Q: What does r²SCAN give for Be18ScHf17NbTe18 (space group No. 25)?
A: The largest local moment is 1.41 Bohr magnetons, the Js is 0.00 T, the absolute spin polarisation at the Fermi level is 0.00 % and the energy change from FM to the most stable non-FM ordering is -33 meV per magnetic atom.